DFT results

formula  symmetry  case  method  result
Cd5S3Se2  R3m  ε_[0001] = +1.5%, uniaxial  PET-MAD-S 1.6 (machine-learned potential)  strain energy 1.162 meV/atom; σ_uniaxial (tensile > 0) 0.932 GPa
LaFe3Sn2  P6/mmm  +1.6% biaxial strain in the (0001) plane  MACE-MPA-0 (machine-learned potential)  strain energy 5.615 meV/atom; avg. in-plane stress (+ = tension) 2.793 GPa